Computed values

Formula & Symmetry & System & Method & Remark & Result & measured \\
\hline
AsGaInN & P3m1, trigonal & (11-20) surface plane, 5.3 Å thick film & PBE & - & ionization potential 4.64 eV & - \\
β-N$_4$Si$_3$ & - & neutral oxygen interstitial ($\mathrm{O_{i}}$), 28-atom host supercell, N-rich regime & PBEsol & - & formation enthalpy 1.42 eV & - \\
β-N$_4$Sn$_3$ & - & - & PBE+D3 & doubtful: it includes the strain energy of another functional's geometry & formation energy 0.28 eV per atom & - \\
hexagonal B$_2$Nb & - & carbon dopant on a boron site ($\mathrm{C_{B}}$), biaxial ε$_∥$ = +1.2% on (0001), 6.25% C & PBEsol & - & electronic density of states near the Fermi level (within about 0.4 eV) 0.342 states/eV per atom & - \\
Bi$_2$Te$_3$ & R-3m, rhombohedral & 2D sheet, 1-layer & HSE06+D3(BJ) & - & ionization potential 5.74 eV & Bi2Te3 (R-3m): ionisation energy 5.3 eV (photoemission threshold) \\
MnP-type PdSi & Pnma & (010) surface, 6.9 Å film & PBEsol & - & E$_{surf}$ 1.61 J m-2 & - \\
O$_4$SiSn & C222$_1$, orthorhombic & - & PBE+D3(BJ) & doubtful: it relaxed to a cell whose proportions differ from the given one's by over 8% & average electron effective mass 0.49 m0 & - \\
MgO$_2$Zn & Cmmm, orthorhombic & (010) surface plane, 7.9 Å thick film & PBE & - & mean NN distance 1.914 Å; z$_{max}$ − z$_{min}$ of the slab's atomic positions 6.977 Å; shortest interatomic contact 1.906 Å & - \\